Crystal & Symmetry & System & Method & Remark & Result \\
\hline
gallium antimonide (GaSb) & - & vanadium substitutional on gallium, net spin 2 μB at charge 0 and 3 μB at charge -1 & DD-r2SCAN + one-dimensional multiphonon theory with HSE06 coupling & such values missed their lab check badly, and real capture can be far faster & electron capture cross section by direct multiphonon emission at 300 K for the defect in charge state 0 8.4e-16 cm² \\
a-GeO$_{2}$ & - & one triplet O2 molecule, at one cell's lowest site, centred 2.96 Å from the nearest atom of the undisturbed glass, closest contact O to O 2.95 Å, at rest & r2SCAN+rVV10 & a learned potential made the glass; the search can miss sites where the gas takes an electron or reacts & total Bader charge of the molecule -0.02 e; spin population on the molecule normalised to that of the free molecule 0.99; internuclear distance of the molecule's bond 1.225 Å; largest single-atom displacement of the glass network 0.05 Å; deformation energy of the glass 0.00 eV \\
sapphire (alumina) & - & Zn$_\text{Al}$–v$_\text{Al}$ center, in its lowest form at each charge & HSE06 & the pair may not be bound; the supercell may bias an open shell's anisotropy; its two charges lie on unlike sites or axes; not checked against measurements & (-2/-3) charge transition level above the VBM at -1.5% hydrostatic volume change 1.988 eV; (-2/-3) charge transition level above the VBM at +1.5% hydrostatic volume change 1.894 eV; defect level E(-2/-3) − E$_{v}$, (001) biaxial strain of -2% 1.866 eV; defect level E(-2/-3) − E$_{v}$, (001) biaxial strain of +2% 1.815 eV; defect level E(-2/-3) − E$_{v}$ in the most stable orientation, uniaxially stressed along [100] to -1% strain 1.931 eV; defect level E(-2/-3) − E$_{v}$ in the most stable orientation, uniaxially stressed along [100] to +1% strain 1.920 eV \\
cyclo[CH2CH2CH2CH2CH2] adsorbed on Al/Cu-terminated η2-CuAl(001) (axes b < c < a) & - & - & rev-vdW-DF2 & this method missed its lab check & adsorption energy (negative values indicate binding) -0.42 eV; formation energy referenced to gas-phase CH$_{4}$ and H$_{2}$ 3.04 eV \\
periodic bulk crystal of Ga$_{2}$O$_{3}$ & C2/m & etch reaction 1/2 Ga2O3(s) + 3 Hdmae(g) → Ga(dmae)3(g) + 1.5 H2O(g) (dmae = 2-dimethylaminoethoxide) & rev-vdW-DF2//r2SCAN+rVV10 & only r2SCAN+rVV10 has a lab check's verdict & total reaction energy per atom removed 0.30 eV \\
AlN (10$\bar{1}$0) surface, OH:Al = 1:1 and H:N = 1:1 in the top layer, OH on Al and H on N & - & reaction O-H* + Ti(NMe2)4 → O-Ti(NMe2)3* + HNMe2 (first ligand exchange), 0.93 nm² cell & rev-vdW-DF2//r2SCAN+rVV10 & r2SCAN+rVV10 missed its lab check on barriers; a lower path may exist; other bonds change too & barrier for the back reaction of the adsorbed products 0.49 eV \\
the gas-phase dissociative ionization e⁻ + AsH(NMe2) → AsH + NMe2⁺ (rearranged) + 2 e⁻ & - & - & CCSD(T)//ωB97X-D3(BJ) & not checked against measurements & thermodynamic energy threshold E$_{thr}$ at 0 K 8.06 eV \\
amorphous 2:1:2 indium-gallium-zinc oxide & - & O atom (bonded to 2 In and 2 Zn; 3.94 Å from the defect) at interstitial H (charge -1; as a hydroxyl; nearest metals Zn at 2.3 Å, Zn at 2.4 Å, In at 2.4 Å, Zn at 2.5 Å and Ga at 3.3 Å) & HSE06 on r2SCAN geometries & such values missed their lab check; a learned potential made the glass; it may ionize in a larger cell; metals trap two of the electrons, and in HSE06 such forms are almost never as stable as charge +1 & ¹⁷O QCC (C_Q) 2.25 MHz \\
germanium (Ge) & - & Si$_\text{i}$ center, neutral & PBEsol (partly with r2SCAN force constants) + T-matrix & not checked against measurements; from a small supercell, whose images affect the defect strongly; the host's gap nearly or wholly closes in this functional & ν$_{res}$, lowest resonant scattering frequency of phonons, sharp or broad, from phase shifts 1.6 THz \\
SiO$_{2}$ (amorphous, dried, strained and exposed Si, free OH: 1.4/nm²) & - & C atom (in C4H13N2Si; bonded to 3 H and N; one of 4 alike) of reacted SiH(NMe2)3 (split into C4H13N2Si (on O) and C2H6N (on Si)), coverage 0.69 per nm² & PBEsol ΔSCF on r2SCAN+rVV10 geometries & not checked against measurements; one small patch, and a learned potential made the glass; the surface is metastable, as it has a lower form; other products may be lower & C 1s CLS (ref.: C bonded to 3 H and N in SiH(NMe2)3 gas) 0.16 eV \\
amorphous InGaO_x (In/Ga = 2/1) & - & O atom (bonded to 2 In and 1 Ga; to 3 In and 1 Ga without the defect; 3.57 Å from the defect) at an O vacancy (charge +2; the missing O was bonded to 2 In and 1 Ga; nearest metals Ga at 2.0 Å, In at 2.3 Å, In at 2.6 Å, Ga at 2.9 Å and Ga at 3.7 Å) & r2SCAN & such values missed their lab check; a learned potential made the glass & ¹⁷O QCC (C_Q) 4.37 MHz; η$_{Q}$ 0.62 \\
gallium arsenide (GaAs) & - & Ta$_\text{i}$ center, charge +2, spin 3/2, about Td symmetry, nucleus: As with 4 Ga at 2.48 to 2.54 Å and 1 Ta at 2.84 Å, 2.84 Å from the atom with the most spin, mean of 6 alike & r2SCAN on HSE06 geometries & - & ⁷⁵As nuclear quadrupole coupling constant -27.1 MHz; Voronoi atomic spin population ρ 0.109 electrons \\